## BaSrCd2Sb4 (space group P4/nmm), 2 + 2 superlattice
SG4 results
heat of formation: -0.59 eV atom⁻¹

## RuSi2 (space group P4/mmm)
DFT-PBEsol results
heat of formation: -0.49 eV atom⁻¹
lab value: RuSi2 (phase not stated): formation enthalpy -16 kcal/mol (298 K)

## Hg2SSe2Zn (space group Cmc21)
SG4 results
heat of formation: -0.33 eV atom⁻¹

## Mo3Si2V3 (space group R-3), periodic 2/2 multilayer
DFT-PBEsol results
heat of formation: -0.52 eV atom⁻¹

## ReTe4W (space group P-6m2), periodic 1/1 multilayer
rev-vdW-DF2 results
heat of formation: 0.09 eV atom⁻¹

## Mo3Nb (space group P4/mmm)
MACE-MPA-0 (machine-learned potential) results
heat of formation: -0.08 eV atom⁻¹

## NiPtSc3Ti (space group Pmma), periodic 2/2 multilayer
TM results
remark: doubtful: it includes the strain energy of another functional's geometry
heat of formation: -0.46 eV atom⁻¹

## CaO4W (space group I41/a)
DFT (r2SCAN) results
heat of formation: -2.87 eV atom⁻¹
lab value: formation enthalpy -392.5 kcal/mol, or -2.837 eV/atom (298 K)

## BiSbSc2 (space group P3m1), periodic 4/4 multilayer
vdW-DF-cx results
remark: doubtful: it includes the strain energy of another functional's geometry
heat of formation: -0.87 eV atom⁻¹

## IrO4Ru (space group P21/c), periodic 1/1 multilayer
optB88-vdW results
remark: doubtful: it includes the strain energy of another functional's geometry
heat of formation: -1.21 eV atom⁻¹

## Al2CoFe2Ga2 (space group Fmmm), periodic 1/1 multilayer
DFT (r2SCAN) results
heat of formation: -0.11 eV atom⁻¹

## AsCuSiTe (space group R3m)
hybrid DFT (HSE06) results
remark: doubtful: it includes the strain energy of another functional's geometry
heat of formation: -0.06 eV atom⁻¹

## ordered Ba0.5Sr0.5AuSi (space group P-6m2), periodic 1/1 multilayer
DFT-PBEsol results
heat of formation: -0.64 eV atom⁻¹

## AgIn3SbAsSe2 (space group Pm), 2 + 2 superlattice
AM05 results
remark: doubtful: it includes the strain energy of another functional's geometry
heat of formation: -0.26 eV atom⁻¹

## Pd2V (space group Immm)
RPA@r2SCAN results
heat of formation: -0.34 eV atom⁻¹

## AuBi2CuSr4 (space group P4/mmm), periodic 1/1 multilayer
PET-MAD-S 1.6+D3(BJ) (machine-learned potential) results
heat of formation: -0.76 eV atom⁻¹

## TiCoB3 (space group Cmcm)
vdW-DF2 results
heat of formation: -0.59 eV atom⁻¹

## Cl2NP (space group Cmc21)
PET-MAD-S 1.6+D3(BJ) (machine-learned potential) results
heat of formation: -0.77 eV atom⁻¹
lab value: P4N4Cl8 (phase not stated): formation enthalpy -259.2 kcal/mol, or -0.7025 eV/atom (relative to white phosphorus)

## LaLuO3 (space group P2/c), periodic 2/2 multilayer
TPSS results
remark: doubtful: it includes the strain energy of another functional's geometry
heat of formation: -3.51 eV atom⁻¹

## HO3RbS (space group P-1)
DFT-PBEsol results
heat of formation: -1.49 eV atom⁻¹

## zircon-type CrO4Y
DFT-PBEsol results
heat of formation: -2.71 eV atom⁻¹

## Mn2Ni3Pt (space group P4/mmm)
PET-OMat-S (machine-learned potential) results
heat of formation: -0.07 eV atom⁻¹

## SiTa2 (space group I4/mcm)
r2SCAN+SOC results
heat of formation: -0.63 eV atom⁻¹
lab value: formation enthalpy -30.7 kcal/mol (tetragonal)

## orthorhombic SnTi3
DFT (r2SCAN) results
heat of formation: -0.34 eV atom⁻¹

## ordered Hg0.5Cd0.5Se (space group I-42d)
hybrid DFT (HSE06) results
heat of formation: -0.53 eV atom⁻¹

## delta′-NbN (space group P63/mmc)
DFT (r2SCAN) results
heat of formation: -1.31 eV atom⁻¹
lab value: NbN (phase not stated): formation enthalpy -56.2 kcal/mol (298 K)

## Co2CuPdPtSi (space group Pmm2), periodic 1/1 multilayer
BEEF-vdW results
remark: doubtful: it includes the strain energy of another functional's geometry
heat of formation: 0.08 eV atom⁻¹

## ordered CaMgTa0.5Nb0.5N3 (space group P1), periodic 2/2 multilayer
PET-MAD-S 1.6 (machine-learned potential) results
heat of formation: -1.32 eV atom⁻¹

## Ir2Ti (space group C2/m)
DFT-PBEsol results
heat of formation: -0.75 eV atom⁻¹

## ordered CoZnSn0.5Ge0.5 (space group Amm2), periodic 1/1 multilayer
MACE-MPA-0 (machine-learned potential) results
heat of formation: -0.08 eV atom⁻¹

## Nb2NiRu (space group Pmma), periodic 2/2 multilayer
DFT (LDA) results
remark: doubtful: it includes the strain energy of another functional's geometry
heat of formation: -0.15 eV atom⁻¹

## PdPtV (space group Pmmm), periodic 1/1 multilayer
vdW-DF-cx results
remark: doubtful: it includes the strain energy of another functional's geometry
heat of formation: -0.44 eV atom⁻¹